| formula | symmetry | case | method | relative change in resistivity for a tenfold reduction in the assumed scattering rate [%] | DMFT-calculated S²/ρ in the PM phase at 600 K [μW/(cm K²)] | electronic contribution to the thermal conductivity of the paramagnetic phase at 600 K (DMFT) [W/m·K] |
|---|---|---|---|---|---|---|
| Fe12Th11C18 | I-43m, #217 | double counting: fixed, bands: r2scan, kelvin: 600 | r2SCAN+DMFT at 600 K with a fixed double counting | 43 | 0.1 | 9.0 |